First-principles data

tetragonal MnCo4Ni4 in I4/mmm, (100)-oriented surface, 14.8-Å-thick slab
functional: HSE06
electron work function: 3.94 eV

MgZr3 in R-3m, (10-10) surface, 9.1 Å film
functional: PBEsol
electron work function: 3.68 eV

monoclinic lanthanum diarsenide (LaAs2) in P2_1/c, (010)-oriented surface, 3.4-Å-thick slab
functional: PBEsol
electron work function: 3.50 eV

tetragonal ThRh2B2C in I4/mmm, (100)-oriented surface, 3.8-Å-thick slab
functional: PBEsol
electron work function: 4.29 eV

rhombohedral IrNiSi4 in R-3m, (11-20)-oriented surface, 5.9-Å-thick slab
functional: rev-vdW-DF2
electron work function: 5.04 eV

Fe7Ni3, (100) slab, thickness ≈ 13 Å, indexed as {110} in the underlying cubic cell, Co substituted for the outermost Fe
functional: r2SCAN
electron work function: 4.32 eV

Y3AgZn2 in P4/mmm, (101) surface, 6.7 Å film
functional: r2SCAN
electron work function: 3.39 eV

CrZn4 in I4/m, (110) surface, 4.2 Å film
functional: r2SCAN
electron work function: 4.08 eV

CoCu in R-3m, (10-11) surface, 8.5 Å film
functional: HSE06
remark: doubtful
electron work function: 4.41 eV

AuAgIn, (001) film, about 9 Å thick, with Ni for the outermost Au
functional: r2SCAN
electron work function: 4.51 eV

Zr2TiCu, (110) slab, approximately 11 Å thick
functional: r²SCAN-L
electron work function: 3.82 eV

monoclinic CsBiN in C2/m, (110)-oriented surface, 9.2-Å-thick slab
functional: PBEsol
electron work function: 2.15 eV

TiNb in P4/nmm, (101) surface, 11.6 Å film
functional: PBEsol
electron work function: 3.89 eV

La2Cu2Ga in Immm, (100) surface, 4.3 Å film
functional: PBEsol
electron work function: 3.01 eV

tetragonal Sr2NiH5 in I4mm, (100)-oriented surface, 5.2-Å-thick slab
functional: r²SCAN+rVV10
electron work function: 2.17 eV

monoclinic Au3In2Bi2 in C2/m, (110)-oriented surface, 12.2-Å-thick slab
functional: PBEsol
remark: doubtful: the cells may differ in a second way, such as a distortion that only some of them made, so their differences needn't come from the stated change
electron work function: 4.10 eV

V8W in I4/mmm, (100) surface, 8.9 Å film
functional: HSE06
electron work function: 3.66 eV

BaCo2Ge2 in I4/mmm, (100) surface, 4.0 Å film
functional: PBEsol
electron work function: 4.51 eV

tetragonal Zr4CoNi in I422, (100)-oriented surface, 9.5-Å-thick slab
functional: PBEsol
electron work function: 2.97 eV

Pt4Ag in C2/m, (001) surface, 12.0 Å film
functional: LDA
electron work function: 6.07 eV

Fe3Ir8 in C2/m, (100) surface, 12.2 Å film
functional: r2SCAN
remark: doubtful
electron work function: 5.02 eV

CoNi2 in C2/c, (001) surface, 12.0 Å film
functional: HSE06
electron work function: 4.14 eV

trigonal MgY2Rh3 in P-3m1, (10-10)-oriented surface, 12.1-Å-thick slab
functional: HISS
electron work function: 3.44 eV

trigonal NiAuSnBi in P3m1, (11-20)-oriented surface, 4.2-Å-thick slab
functional: HSE06
remark: doubtful
electron work function: 4.20 eV